GaAs/InxGa1−xP (x = 0.375) (substrate: GaAs(001)) by HSE06+SOC -> conduction-band edge of In0.375Ga0.625P above that of GaAs 0.225 eV, valence-band edge of GaAs above that of In0.375Ga0.625P 0.422 eV, theoretical band gap Eg of GaAs 1.30 eV, theoretical band gap Eg of In0.375Ga0.625P 1.95 eV
Si1−xGex (x = 0.875)/In0.375Al0.5Ga0.125As0.25P0.75 (substrate: Ge(110)) by HSE06+SOC (remark: this method failed a lab check: barrier for electrons) -> conduction-band edge of In0.375Al0.5Ga0.125As0.25P0.75 above that of Si0.125Ge0.875 0.207 eV
CdS/Hg0.5Zn0.5Se on InP(001) by HSE06+SOC -> conduction-band edge of Hg0.5Zn0.5Se above that of CdS -0.437 eV, valence-band edge of CdS above that of Hg0.5Zn0.5Se -0.810 eV, theoretical band gap Eg of CdS 2.09 eV, theoretical band gap Eg of Hg0.5Zn0.5Se 0.845 eV
Ge/Ge1−xSnx (x = 0.125) (substrate: Si0.1875Ge0.8125(110)) by HSE06+SOC -> conduction-band edge of Ge0.875Sn0.125 above that of Ge -0.220 eV, valence-band edge of Ge above that of Ge0.875Sn0.125 -0.273 eV, theoretical band gap Eg of Ge 0.662 eV, theoretical band gap Eg of Ge0.875Sn0.125 0.170 eV
AlSb/InP (substrate: InAs0.375P0.625(001)) by HSE06+SOC -> conduction-band edge of InP above that of AlSb -0.722 eV, valence-band edge of AlSb above that of InP 0.763 eV, theoretical band gap Eg of AlSb 1.21 eV, theoretical band gap Eg of InP 1.25 eV
AlP1−xSbx (x = 0.1875)/AlP (substrate: GaP(001)) by HSE06+SOC -> conduction-band edge of AlP above that of AlP0.8125Sb0.1875 0.0140 eV, valence-band edge of AlP0.8125Sb0.1875 above that of AlP 0.946 eV, theoretical band gap Eg of AlP0.8125Sb0.1875 1.24 eV, theoretical band gap Eg of AlP 2.20 eV
InxGa1−xAs (x = 0.8125)/In0.3125Al0.6875As0.5P0.5 (substrate: InP(001)) by HSE06+SOC -> conduction-band edge of In0.3125Al0.6875As0.5P0.5 above that of In0.8125Ga0.1875As 0.782 eV, valence-band edge of In0.8125Ga0.1875As above that of In0.3125Al0.6875As0.5P0.5 0.471 eV, theoretical band gap Eg of In0.8125Ga0.1875As 0.421 eV, theoretical band gap Eg of In0.3125Al0.6875As0.5P0.5 1.67 eV
β-Al0.75In0.25GaO3/β-Ga2O3 on β-Al0.25Ga1.75O3(−201) by a dielectric-dependent hybrid+SOC -> conduction-band edge of β-Ga2O3 above that of β-Al0.75In0.25GaO3 -0.518 eV, theoretical band gap Eg of β-Al0.75In0.25GaO3 5.57 eV, theoretical band gap Eg of β-Ga2O3 5.12 eV
CdxMg1−xS (x = 0.4375)/MgSe (substrate: MgS0.75Te0.25(001)) by HSE06+SOC -> conduction-band edge of MgSe above that of Cd0.4375Mg0.5625S 0.579 eV, valence-band edge of Cd0.4375Mg0.5625S above that of MgSe -0.220 eV, theoretical band gap Eg of Cd0.4375Mg0.5625S 3.18 eV, theoretical band gap Eg of MgSe 3.53 eV
In0.625Al0.375As/GaAs0.3125Sb0.6875 on InP(001) by HSE06+SOC -> conduction-band edge of GaAs0.3125Sb0.6875 above that of In0.625Al0.375As 0.237 eV, valence-band edge of In0.625Al0.375As above that of GaAs0.3125Sb0.6875 -0.733 eV, theoretical band gap Eg of In0.625Al0.375As 1.15 eV, theoretical band gap Eg of GaAs0.3125Sb0.6875 0.652 eV
ZnxCd1−xTe (x = 0.1875)/Zn0.25Cd0.5625Mg0.1875Te (substrate: Zn0.125Cd0.875Te(001)) by HSE06+SOC -> conduction-band edge of Zn0.25Cd0.5625Mg0.1875Te above that of Zn0.1875Cd0.8125Te 0.172 eV, valence-band edge of Zn0.1875Cd0.8125Te above that of Zn0.25Cd0.5625Mg0.1875Te 0.103 eV, theoretical band gap Eg of Zn0.1875Cd0.8125Te 1.33 eV, theoretical band gap Eg of Zn0.25Cd0.5625Mg0.1875Te 1.60 eV
ZnxCd1−xSe (x = 0.3125)/HgxMg1−xSe (x = 0.6875) (substrate: InP(001)) by HSE06+SOC -> conduction-band edge of Hg0.6875Mg0.3125Se above that of Zn0.3125Cd0.6875Se -0.663 eV, valence-band edge of Zn0.3125Cd0.6875Se above that of Hg0.6875Mg0.3125Se -0.233 eV, theoretical band gap Eg of Zn0.3125Cd0.6875Se 1.56 eV, theoretical band gap Eg of Hg0.6875Mg0.3125Se 0.660 eV
InxGa1−xAs (x = 0.5625)/In0.75Al0.25As0.5P0.5 (substrate: In0.625Al0.375As(001)) by HSE06+SOC -> conduction-band edge of In0.75Al0.25As0.5P0.5 above that of In0.5625Ga0.4375As 0.436 eV, valence-band edge of In0.5625Ga0.4375As above that of In0.75Al0.25As0.5P0.5 0.331 eV, theoretical band gap Eg of In0.5625Ga0.4375As 0.540 eV, theoretical band gap Eg of In0.75Al0.25As0.5P0.5 1.31 eV
AlxGa1−xP (x = 0.125)/AlxGa1−xP (x = 0.5) (substrate: Al0.5Ga0.5P(001)) by HSE06+SOC -> conduction-band edge of Al0.5Ga0.5P above that of Al0.125Ga0.875P -0.211 eV, valence-band edge of Al0.125Ga0.875P above that of Al0.5Ga0.5P 0.231 eV, theoretical band gap Eg of Al0.125Ga0.875P 2.21 eV, theoretical band gap Eg of Al0.5Ga0.5P 2.23 eV
AlxGa1−xAs (x = 0.1875)/Al0.25Ga0.75As0.8125Sb0.1875 (substrate: GaAs(001)) by HSE06+SOC -> conduction-band edge of Al0.25Ga0.75As0.8125Sb0.1875 above that of Al0.1875Ga0.8125As 0.104 eV, valence-band edge of Al0.1875Ga0.8125As above that of Al0.25Ga0.75As0.8125Sb0.1875 -0.269 eV, theoretical band gap Eg of Al0.1875Ga0.8125As 1.53 eV, theoretical band gap Eg of Al0.25Ga0.75As0.8125Sb0.1875 1.37 eV
Zn0.1875Cd0.8125Se/Zn0.125Cd0.5Mg0.375S0.4375Se0.4375Te0.125 on Zn0.25Cd0.75Se(001) by HSE06+SOC -> conduction-band edge of Zn0.125Cd0.5Mg0.375S0.4375Se0.4375Te0.125 above that of Zn0.1875Cd0.8125Se 0.409 eV, valence-band edge of Zn0.1875Cd0.8125Se above that of Zn0.125Cd0.5Mg0.375S0.4375Se0.4375Te0.125 0.115 eV, theoretical band gap Eg of Zn0.1875Cd0.8125Se 1.49 eV, theoretical band gap Eg of Zn0.125Cd0.5Mg0.375S0.4375Se0.4375Te0.125 2.01 eV
Si1−xGex (x = 0.15625)/Si (substrate: Si(001)) by HSE06+SOC -> conduction-band edge of Si above that of Si0.84375Ge0.15625 -0.0420 eV, valence-band edge of Si0.84375Ge0.15625 above that of Si 0.164 eV, theoretical band gap Eg of Si0.84375Ge0.15625 1.00 eV, theoretical band gap Eg of Si 1.12 eV
AlxGa1−xSb (x = 0.375)/AlSb (substrate: AlSb(001)) by HSE06+SOC -> conduction-band edge of AlSb above that of Al0.375Ga0.625Sb 0.251 eV, valence-band edge of Al0.375Ga0.625Sb above that of AlSb 0.321 eV, theoretical band gap Eg of Al0.375Ga0.625Sb 0.971 eV, theoretical band gap Eg of AlSb 1.54 eV
In0.8125Al0.1875P/In0.25Al0.75As on In0.0625Ga0.9375As(001) by HSE06+SOC -> conduction-band edge of In0.25Al0.75As above that of In0.8125Al0.1875P 0.142 eV, valence-band edge of In0.8125Al0.1875P above that of In0.25Al0.75As -0.176 eV, theoretical band gap Eg of In0.8125Al0.1875P 1.87 eV, theoretical band gap Eg of In0.25Al0.75As 1.83 eV
CdS0.5625Se0.375Te0.0625/Hg0.125Cd0.0625Mg0.8125S0.75Te0.25 on Cd0.8125Mg0.1875S(001) by HSE06+SOC -> conduction-band edge of Hg0.125Cd0.0625Mg0.8125S0.75Te0.25 above that of CdS0.5625Se0.375Te0.0625 0.751 eV, valence-band edge of CdS0.5625Se0.375Te0.0625 above that of Hg0.125Cd0.0625Mg0.8125S0.75Te0.25 -0.0525 eV, theoretical band gap Eg of CdS0.5625Se0.375Te0.0625 1.56 eV, theoretical band gap Eg of Hg0.125Cd0.0625Mg0.8125S0.75Te0.25 2.25 eV
Hg0.6875Cd0.3125S0.3125Te0.6875/MgTe on Zn0.25Mg0.75Te(110) by HSE06+SOC -> conduction-band edge of MgTe above that of Hg0.6875Cd0.3125S0.3125Te0.6875 2.19 eV, valence-band edge of Hg0.6875Cd0.3125S0.3125Te0.6875 above that of MgTe 0.746 eV, theoretical band gap Eg of Hg0.6875Cd0.3125S0.3125Te0.6875 0.0887 eV, theoretical band gap Eg of MgTe 3.02 eV
InP1−xSbx (x = 0.9375)/Zn0.0625Cd0.5625Mg0.375Te (substrate: MgTe(110)) by HSE06+SOC (remark: this method failed a lab check: barrier for electrons) -> conduction-band edge of Zn0.0625Cd0.5625Mg0.375Te above that of InP0.0625Sb0.9375 0.840 eV
GaAs/InxAl1−xP (x = 0.375) (substrate: GaAs(110)) by HSE06+SOC -> conduction-band edge of In0.375Al0.625P above that of GaAs 0.0917 eV, valence-band edge of GaAs above that of In0.375Al0.625P 0.796 eV, theoretical band gap Eg of GaAs 1.30 eV, theoretical band gap Eg of In0.375Al0.625P 2.19 eV
InxAl1−xP (x = 0.625)/Ge (substrate: AlAs0.875Sb0.125(110)) by HSE06+SOC (remark: this method failed a lab check: barrier for electrons) -> conduction-band edge of Ge above that of In0.625Al0.375P -0.513 eV
In0.1875Al0.125Ga0.6875As/In0.75Al0.1875Ga0.0625As0.75Sb0.25 on InP(001) by HSE06+SOC -> conduction-band edge of In0.75Al0.1875Ga0.0625As0.75Sb0.25 above that of In0.1875Al0.125Ga0.6875As -0.0684 eV, valence-band edge of In0.1875Al0.125Ga0.6875As above that of In0.75Al0.1875Ga0.0625As0.75Sb0.25 -0.265 eV, theoretical band gap Eg of In0.1875Al0.125Ga0.6875As 0.819 eV, theoretical band gap Eg of In0.75Al0.1875Ga0.0625As0.75Sb0.25 0.486 eV
GaAs/Al0.125Ga0.875As0.8125Sb0.1875 on GaAs(001) by HSE06+SOC -> conduction-band edge of Al0.125Ga0.875As0.8125Sb0.1875 above that of GaAs 0.120 eV, valence-band edge of GaAs above that of Al0.125Ga0.875As0.8125Sb0.1875 -0.223 eV, theoretical band gap Eg of GaAs 1.30 eV, theoretical band gap Eg of Al0.125Ga0.875As0.8125Sb0.1875 1.20 eV
InxGa1−xAs (x = 0.3125)/In0.6875Al0.25Ga0.0625As0.9375P0.0625 (substrate: InP(001)) by HSE06+SOC -> conduction-band edge of In0.6875Al0.25Ga0.0625As0.9375P0.0625 above that of In0.3125Ga0.6875As 0.198 eV, valence-band edge of In0.3125Ga0.6875As above that of In0.6875Al0.25Ga0.0625As0.9375P0.0625 0.185 eV, theoretical band gap Eg of In0.3125Ga0.6875As 0.589 eV, theoretical band gap Eg of In0.6875Al0.25Ga0.0625As0.9375P0.0625 0.972 eV
AlAs/Al0.5Ga0.5As on AlAs(001) by HSE06+SOC -> conduction-band edge of Al0.5Ga0.5As above that of AlAs 0.254 eV, valence-band edge of AlAs above that of Al0.5Ga0.5As -0.302 eV, theoretical band gap Eg of AlAs 1.99 eV, theoretical band gap Eg of Al0.5Ga0.5As 1.94 eV
In0.5625Al0.3125Ga0.125As/GaAs1−xSbx (x = 0.5625) (substrate: InAs(110)) by HSE06+SOC -> conduction-band edge of GaAs0.4375Sb0.5625 above that of In0.5625Al0.3125Ga0.125As 0.118 eV, valence-band edge of In0.5625Al0.3125Ga0.125As above that of GaAs0.4375Sb0.5625 -0.533 eV, theoretical band gap Eg of In0.5625Al0.3125Ga0.125As 0.550 eV, theoretical band gap Eg of GaAs0.4375Sb0.5625 0.135 eV
InxAl1−xSb (x = 0.8125)/InxAl1−xSb (x = 0.875) (substrate: InSb(001)) by HSE06+SOC -> conduction-band edge of In0.875Al0.125Sb above that of In0.8125Al0.1875Sb -0.0571 eV, valence-band edge of In0.8125Al0.1875Sb above that of In0.875Al0.125Sb -0.0174 eV, theoretical band gap Eg of In0.8125Al0.1875Sb 0.309 eV, theoretical band gap Eg of In0.875Al0.125Sb 0.234 eV
GaAs1−xSbx (x = 0.0625)/Ge (substrate: MgS0.9375Te0.0625(110)) by HSE06+SOC (remark: this method failed a lab check: barrier for electrons) -> conduction-band edge of Ge above that of GaAs0.9375Sb0.0625 0.0149 eV
GaAs1−xSbx (x = 0.5625)/GaAs1−xSbx (x = 0.375) (substrate: InP(001)) by HSE06+SOC -> conduction-band edge of GaAs0.625Sb0.375 above that of GaAs0.4375Sb0.5625 -0.136 eV, valence-band edge of GaAs0.4375Sb0.5625 above that of GaAs0.625Sb0.375 0.0805 eV, theoretical band gap Eg of GaAs0.4375Sb0.5625 0.693 eV, theoretical band gap Eg of GaAs0.625Sb0.375 0.637 eV